Calculated properties

Neutral Hf_Nb in HfNbC2 (P4/mmm) (32-atom cell, from the pure elements) was studied in DFT-r2SCAN (remark: doubtful), where its energy of formation equals -1.01 eV.
Neutral Cu_i in Si (32-atom cell, from the pure elements) was studied in SevenNet-0 (machine-learned potential), where its energy of formation equals 0.69 eV.
Within DFT-PBEsol, neutral Vac_P in high-temperature tetragonal NbPO5 (28-atom cell, from the pure elements) is found to have an energy of formation of 15.90 eV.
Within r²SCAN+D3(BJ), neutral Vac_N (next to 6 Ti) in ordered Zr0.2Ti0.8N (C2/m) (30-atom cell, from the pure elements) (remark: doubtful: it includes the strain energy of another functional's geometry) is found to have an energy of formation of 3.38 eV.
A neutral C vacancy (site 1 of 2) in Pb4C3Ge (P-4m2) (32-atom cell, from the pure elements) was studied in rev-vdW-DF2 (remark: doubtful: it includes the strain energy of another functional's geometry), where its energy of formation equals -3.44 eV.
Within DFT-PBE, neutral Vac_Al in AlCu (R-3m) (32-atom cell, Cu-rich) is found to have an energy of formation of 0.89 eV.
A neutral Li vacancy (site 1 of 2) in Li4GeSiS6 (Cm) (36-atom cell, from the pure elements) was studied in DFT-PBE, where its energy of formation equals 3.65 eV.
A neutral Sb vacancy in In3As2Sb (P3m1) (24-atom cell, from the pure elements) was studied in DFT-PBEsol (remark: doubtful), where its energy of formation equals 1.88 eV.
Neutral Nb_Mo in NbMoC2 (P-3m1) (36-atom cell, from the pure elements) was studied in DFT-r2SCAN, where its energy of formation equals -0.76 eV.
Within PET-OMat-S+D3(BJ) (machine-learned potential), neutral Vac_S (site 2 of 8) in HfSn3S8 (P1) (24-atom cell, from the pure elements) is found to have an energy of formation of 1.84 eV.
A neutral H interstitial in TiMoCo6 (P-6m2) (24-atom cell, from the pure elements) was studied in AM05 (remark: doubtful: it includes the strain energy of another functional's geometry), where its energy of formation equals -0.14 eV.
Neutral Vac_W in W (32-atom cell, from the pure elements) was studied in DFT-PBE, where its energy of formation equals 3.34 eV. As measured, W (Im-3m) has a vacancy formation energy of 4 eV (positron annihilation).